We ran r2SCAN+rVV10 on Ag3ScZrTe5 [Cm, #8] and found that its atomic volume is 28.0 A^3/atom.